DFT results

Crystal	Case	Theory	Remark	Result
near-interfacial V_O defect with one H atom added, a-ZrO2 on a-SiO2	0.3 Å from interface 1 on the amorphous ZrO2 side	HISS	one site in one model; a lower structure may be missing; the passivant doesn't stay bonded at the defect; includes a wider rearrangement of the stack; not checked against measurements	defect passivation energy, H2 molecule reference, mid-gap Fermi level of amorphous ZrO2 (negative = energy released) -0.82 eV
N_Ge–H complex near the Ge(001)/GeO2 interface	4.0 Å from interface 1 on the Ge side	HISS	one site in one model; not checked against measurements	passivation reaction energy referenced to molecular H2 (EF at Ge mid-gap, negative = exothermic) -0.73 eV
O vacancy with extra H near the As-terminated In0.5Ga0.5As(001)/Al2O3 interface	5.2 Å into amorphous Al2O3 from interface 1, the upper As-terminated In0.5Ga0.5As(001) face against Al2O3	r2SCAN	one site in one model; a lower structure may be missing; not checked against measurements	ΔE(passivation) with H2 molecules as the source or sink of atoms, for εF at midgap in In0.5Ga0.5As (negative values exothermic) -0.56 eV
O on N's site with added H near the interface of Si3N4 on the polar faces of GaN	interface 1 (Si3N4 on Ga-polar GaN(0001)), 1.4 Å into the GaN	r2SCAN	one site in one model; its depth differs with its charge; not checked against measurements	ΔE(passivation) with H2 molecules as the source or sink of atoms, for εF at midgap in GaN (negative values exothermic) -0.38 eV
near-interface C dangling bond (three C–Si back bonds) in model 2 of polar-face 4H-SiC/SiO2 after H addition	interface 2 (SiO2 on the carbon face, (000-1), of 4H-SiC), 0.9 Å into the 4H-SiC	r2SCAN	one site in one model; a lower structure may be missing; the same calculation in HSE06 missed its lab check	ΔE_pass (molecular H2 reference, EF at 4H-SiC midgap, negative if exothermic) -2.15 eV
O vacancy with added 2 H near the interface of SiO2 on Si(001) (model 2)	0.8 Å from interface 1 on the Si side	HISS	one site in one model; not checked against measurements	passivation reaction energy referenced to molecular H2 (EF at Si mid-gap, negative = exothermic) -0.16 eV
an O dangling bond (backed by one Si) with added H near the interface of amorphous SiO2 on monolayer MoS2	2.4 Å into the amorphous SiO2 from interface 2	r2SCAN+rVV10	one site in one model; a lower structure may be missing; the same calculation in HSE06 missed its lab check	passivation reaction energy (negative = exothermic) with H2 molecules as the reservoir, EF at mid-gap of monolayer MoS2 -2.47 eV
a Si vacancy with added H near the interface of HfO2 on Si(001)	3.1 Å into the Si from interface 1, the upper (001) face of Si against HfO2	HSE06	one site in one model; includes a wider rearrangement of the stack; its rebonding leaves an atom further out short of a bond; the passivant doesn't stay bonded at the defect; its depth differs with its charge; not checked against measurements	passivation reaction energy referenced to molecular H2 (EF at Si mid-gap, negative = exothermic) -0.53 eV
SiO2 on biaxially strained Si0.5Ge0.5(001) (in-plane lattice constant of Si)	Si dangling bond (backed by two Si and one Ge, a model of the Pb1 centre) with added H near the interface, distance from interface 1 into the Si0.5Ge0.5: 1.0 Å	HSE06	one site in one model; a lower structure may be missing; this method missed its lab check	ΔE(passivation) with H2 molecules as the source or sink of atoms, for εF at midgap in Si0.5Ge0.5 (negative values exothermic) -1.06 eV
N on O's site with added H near the interface of amorphous SiO2 on β-Ga2O3(-201)	3.1 Å into the β-Ga2O3 from interface 1	HISS	one site in one model; not checked against measurements	passivation reaction energy (negative if exothermic) exchanging atoms with H2 molecules (Fermi level at mid-gap of β-Ga2O3) -1.81 eV
Mg substituting for Ga, with H added, near the a-HfO2/a-InGaZnO4 interface	3.1 Å from interface 1 on the amorphous InGaZnO4 side	r2SCAN	one site in one model; includes a wider rearrangement of the stack; not checked against measurements	defect passivation energy, H2 molecule reference, mid-gap Fermi level of amorphous InGaZnO4 (negative = energy released) -2.18 eV
a C dangling bond (backed by three Si) with added H near the interface of Al2O3 on 4H-SiC(0001)	1.0 Å into the 4H-SiC from interface 2, the C face, (000-1), of 4H-SiC against Al2O3	HISS	one site in one model; a lower structure may be missing; a lower state of another sort isn't counted; the same calculation in HSE06 missed its lab check	ΔE_pass (molecular H2 reference, EF at 4H-SiC midgap, negative if exothermic) -2.02 eV